Computed values

Crystal & Case & Method & Remark & Quadrupole coupling C_Q of ⁶⁷Zn [MHz] \\
\hline
non-crystalline Ga-Zn oxide of metal composition Ga:Zn = 1:1 & Zn atom (bonded to 4 O; 3.99 Å from the defect) at interstitial H (charge -1; as H on metal; nearest metals Ga at 1.5 Å, Zn at 2.8 Å, Zn at 2.9 Å, Ga at 3.1 Å and Ga at 3.2 Å) & LAK on r2SCAN geometries & such values missed their lab check; a learned potential made the glass; usually not the lowest form at this charge; the sign means little, as η is near 1 & 25.6 \\
amorphous Ga-Zn oxide (Ga:Zn = 5:1) & Zn atom (bonded to 4 O; 3.94 Å from the defect) at interstitial H (charge -1; as a hydroxyl; nearest metals Ga at 2.4 Å, Ga at 2.5 Å, Ga at 2.9 Å, Ga at 3.0 Å and Ga at 3.2 Å) & HSE06 on r2SCAN geometries & such values missed their lab check; a learned potential made the glass; metals trap two of the electrons; includes a lasting rearrangement of the glass & -27.7 \\
non-crystalline Ga-Zn oxide of metal composition Ga:Zn = 1:2 & Zn atom (bonded to 4 O; 3.91 Å from the defect) at interstitial H (charge +1; as a hydroxyl; nearest metals Ga at 2.3 Å, Zn at 2.4 Å, Ga at 2.4 Å, Ga at 2.6 Å and Zn at 2.7 Å) & LAK on r2SCAN geometries & such values missed their lab check; a learned potential made the glass & 43.5 \\
non-crystalline In-Zn oxide of metal composition In:Zn = 1:3 & Zn atom (bonded to 4 O; 2.30 Å from the defect) at an O vacancy holding one H (charge -1; as H on metal; the missing O was bonded to 1 In and 3 Zn; nearest metals Zn at 1.3 Å, In at 2.0 Å, Zn at 2.1 Å, Zn at 2.3 Å and Zn at 3.1 Å) & HSE06 on r2SCAN geometries & such values missed their lab check; a learned potential made the glass; it may ionize in a larger cell; metals trap two of the electrons, and in HSE06 such forms are almost never as stable as charge +1 & 25.9 \\